Simulation summary

TiTa3N4 (space group Pm-3m); r2SCAN; real dielectric function ε_1(633 nm) -25; optical dielectric constant (imaginary part, 633 nm) 6.1
Zr2IrGa2 (space group P4/mnc); r2SCAN; Zr 4d partial density of states at the Fermi level per eV per Zr atom 0.23; Ir 5d partial density of states at the Fermi level per eV per Ir atom 0.15; Ga 4s partial density of states at the Fermi level per eV per Ga atom 0.003; Ga 4p partial density of states at the Fermi level per eV per Ga atom 0.049
Ag₂ZnF₆ (space group P2₁/c); r2SCAN; theoretical direct band gap 1.03 eV
Zr₃Rh₂IrGa₃ (space group P6̄2m); r2SCAN; real dielectric function ε_1(633 nm) 16; optical dielectric constant (imaginary part, 633 nm) 20
Li3Pm2DyTe6 (space group C2/m); r²SCAN+rVV10; V/N 29.2 Å3/atom
La₅Si₂B₈ (space group P4/mbm); r2SCAN; real dielectric function ε_1(633 nm) 6.0; optical dielectric constant (imaginary part, 633 nm) 14
Co2HAsO6 (space group P1); r²SCAN+U; shortest H–O distance 0.98 Å; shortest As–O distance 1.78 Å; shortest Co–O distance 1.88 Å
AlSbO4 (space group Pnc2); r2SCAN; formation energy per atom -2.28 eV per atom
KNaPtP₂ (space group Cmcm); r2SCAN; SOC-corrected cohesive energy 3.41 eV per atom
Ca₂YPt₄Ge₃ (space group P4̄m2); r2SCAN; V_zz at the Ca nucleus 1.09 ×10²¹ V/m²; asymmetry parameter of the electric field gradient at Ca 0.41; magnitude of the Ca quadrupole coupling constant 1.08 MHz; highest-frequency Ca NQR line 0.227 MHz; V_zz at the Y nucleus 5.46 ×10²¹ V/m²; asymmetry parameter of the electric field gradient at Y 0.00
Ca₂ZnPN (space group P2₁/m); r2SCAN; electron occupation of the 3d subshell per zinc atom 9.9; barycentre of the filled part of the Zn 3d band referenced to the valence band edge E_v -7.32 eV; electron occupation of the 3p subshell per phosphorus atom 4.8; barycentre of the filled part of the P 3p band referenced to the valence band edge E_v -2.48 eV; electron occupation of the 2p subshell per nitrogen atom 4.9; barycentre of the filled part of the N 2p band referenced to the valence band edge E_v -2.09 eV
Ti₄Mn₃Au (space group P4/mmm); r2SCAN; Drude plasma energy ħΩ_p 3.69 eV; Fermi velocity v_F (rms) 3.58 ×10⁵ m/s; ρ_0λ product 14.4 ×10⁻¹⁶ Ω m²; minimum plasma energy ħω_p 3.68 eV; ħω_p (max) 3.70 eV; figure of merit ρλ along the optimal transport axis 13.7 ×10⁻¹⁶ Ω m²
C10H12CdCl2CuN4O7 (space group P-1); HSE06; maximum absolute site-projected moment within Cu spheres 0.74 μB
Ga8O5(BO4)(BO3)3 (space group Cm); r2SCAN; shortest B–O distance 1.35 Å; shortest Ga–O distance 1.78 Å
Pb₃Fe₂(PO₄)₄ (space group P2₁/c); r²SCAN+U; energy separation to the next valence band of the same spin 0.00 eV
Y5BiS4 (space group C2/m); r2SCAN; ε_2^inter(0.5 eV) 54; ε_2^inter(0.75 eV) 41; ε_2^inter(1 eV) 17; ε_2^inter(1.25 eV) 9.2; ε_2^inter(1.5 eV) 5.7; ε_2^inter(2 eV) 3.9
K₂PtU₃O₁₂ (space group R3̄m); r2SCAN; theoretical direct band gap 1.48 eV; bandgap calculated with spin–orbit coupling (SOC) 1.24 eV
CaNiPdAl₅ (space group Imm2); r2SCAN; real dielectric function ε_1(633 nm) -1.7; optical dielectric constant (imaginary part, 633 nm) 19
Ti₂V₃Al₂ (space group C2/m); r2SCAN; formation energy per atom -0.26 eV per atom
MnZrSe₃ (space group P2₁/m); r²SCAN+rVV10; largest on-site spin moment (sphere-integrated) 4.25 μB
Ba₂Zn₃Ga₄Ge (space group P4̄m2); r2SCAN; reflection dip wavelength λ_dip 540 nm; reflectivity at the dip wavelength 54 %
ScZrRh6 (space group P63/mmc); r2SCAN; closest Rh–Rh contact distance 2.71 Å; shortest Sc–Rh distance 2.76 Å; shortest Zr–Rh distance 2.78 Å
Ca2LaSi4 (space group Immm); r2SCAN; L* value 65; CIELAB red-green coordinate a* 6; CIE 1976 b* coordinate -7; chroma in the CIE L*a*b* colour space 9
Sc3Zn3In2 (space group Cmcm); r2SCAN; mean Sc Bader volume 13.3 Å³; mean Zn Bader volume 22.1 Å³; mean In Bader volume 26.8 Å³
Sr₂Sc₄As₃O₂ (space group I4/mmm); r2SCAN; ⟨q_Bader⟩(Sr) 1.37 e; ⟨q_Bader⟩(Sc) 1.58 e; ⟨q_Bader⟩(As) -2.02 e; ⟨q_Bader⟩(O) -1.49 e
BaCuSi₂ (space group Pmmn); r2SCAN; formation energy per atom -0.33 eV per atom
KCdScCl₆ (space group P3̄1c); HSE06; theoretical direct band gap 5.28 eV; bandgap calculated with spin–orbit coupling (SOC) 5.25 eV
Fe₂RuPt₉ (space group P4/mmm); r2SCAN; Fe 3d partial density of states at the Fermi level per eV per Fe atom 0.52; Ru 4d partial density of states at the Fermi level per eV per Ru atom 0.77; Pt 5d partial density of states at the Fermi level per eV per Pt atom 0.77
Sc6As2PTe3 (space group C2/m); r2SCAN; real dielectric function ε_1(633 nm) 6.6; optical dielectric constant (imaginary part, 633 nm) 8.7
Rb₃TeO₃F₃ (space group R3); r2SCAN; formation energy per atom -2.13 eV per atom
V₂Rh₃Pt₃ (space group P6̄m2); r2SCAN; V_zz at the Rh nucleus 2.95 ×10²¹ V/m²; asymmetry parameter of the electric field gradient at Rh 0.25
C10H10Cl4N4Zn (space group C2/c); r²SCAN+rVV10; mean Zn Bader volume 11.4 Å³; mean C Bader volume 9.6 Å³; mean N Bader volume 15.4 Å³; mean H Bader volume 5.2 Å³; mean Cl Bader volume 30.4 Å³